DFT results

Calculations on LuBi2O4Cl (P4/mmm) with r²SCAN with spin–orbit coupling yield an intrinsic Seebeck coefficient along the a axis at 900 K of -518 μV K⁻¹ and an undoped c-axis Seebeck coefficient at 900 K of -761 μV K⁻¹.
Calculations on CaAl2Ge2O8 (P-3) with r²SCAN yield a square root of the per-axis mean-square displacement (MSD) of Ca at 298 K of 0.086 angstrom, a square root of the per-axis mean-square displacement (MSD) of Al at 298 K of 0.075 angstrom, a square root of the per-axis mean-square displacement (MSD) of Ge at 298 K of 0.073 angstrom and a square root of the per-axis mean-square displacement (MSD) of O at 298 K of 0.099 angstrom.